Computed values

compound	space group	system	measured	functional	result
GaAgV2	#123	-	-	r²SCAN+SOC	formation energy from the elements 0.1 eV/atom
Sc2S2O6ClF	#6	cell parameters taken from Sc2Se2O6ClF	-	DFT-PBEsol	theoretical minimum direct band gap 3.659 eV
As2SSe2	#166	-	As2SSe2 (amorphous): optical gap 1.94 eV	DD-RSH-CAM	theoretical bandgap energy 0.7 eV
ordered Cs0.5Rb0.5HCl2	#97	-	-	WC	cell volume per atom 28 Å3/atom